DFT results

1. neutral Ge–Si bond hydrolysis in Ge(SiH3)(OH)2–SiH3 (SiGe cluster model) in water, model with 3 extra explicit waters, reacting associatively in pure water: LC-ωPBE-D3(BJ)/SMD//B3LYP-D4 (remark: this method missed its lab check; in ωB97M-V/SMD it lies below a neighboring minimum, so is no barrier from that side) G_rel of the 1st TS (Ge–O formation with 2-fold H transfer, 25 °C, separated reactants as reference) 99.0 kJ/mol, ΔG‡ of TS3 (step with 2 H transfers) with respect to the separated reactants at 25 °C 155.0 kJ/mol